r2SCAN molecular dynamics run on Si(110), with one H on each top Si atom, then modified (H replaced by F: 0.8 per nm²), recoil ejection of F from the surface, kick along the outward normal to the F atom, which has 1 F-Si bond to the surface and is outermost, 1.25 nm² cell at 0 K, one trajectory after a recoil of 7.016 eV finished: ΔPE at 6.61 fs = 1.31 eV, ΔPE at 14.26 fs = 2.85 eV, ΔPE at 23.14 fs = 3.97 eV, ΔPE at 33.64 fs = 4.80 eV, ΔPE at 45.64 fs = 5.37 eV, ΔPE at 60.64 fs = 5.66 eV